We ran DFT-r2SCAN on the (013) surface of AcInSi (space group Imma) and found that its electron work function is 3.81 eV.

When Ba4Pd11Cd2H2 (001) (space group C2/m) is calculated with DFT-r2SCAN, the electron work function is 1.58 eV.

When Ga3AsTe2 (0001) (space group P6_3/mcm) is calculated with DFT-r2SCAN, the electron work function is 5.32 eV.

When orthorhombic tungsten monoboride (111) is calculated with DFT-r2SCAN, the electron work function is 4.78 eV.

We ran r²SCAN+rVV10 on CsCl-type CaPd (110) (space group Pm-3m) and found that its electron work function is 3.16 eV.

When the (0001) surface of Cs2Ba2Au7Sn2 (space group R-3m) is calculated with DFT-PBE, the electron work function is 1.86 eV.

We ran DFT-r2SCAN on Ba3Pd2Tl (11-20) (space group P-3m1) and found that its electron work function is 2.29 eV.

When HoIrGa (100) (space group Pnma) is calculated with DFT-r2SCAN, the electron work function is 2.84 eV.

When the (103) surface of BaAg2Si2 (space group I4/mmm) is calculated with DFT-PBE, the electron work function is 3.48 eV.

We ran DFT-r2SCAN on BaNiSi (103) (space group Pnma) (without spin polarization) and found that its electron work function is 3.06 eV.

We ran DFT-PBE on the (210) surface of PtBe (space group Pm-3m) and found that its electron work function is 4.88 eV.

When the (0001) surface of BaSn2 (space group P-3m1) is calculated with DFT-PBE, the electron work function is 1.72 eV.